## MgRh2Te4 in No. 12
DFT (r2SCAN) results
density: 7.16 g/cm³
energy above competing phases: 56 meV/atom
cohesive energy: 3.66 eV/atom
states at Fermi level: 0.24 per eV per atom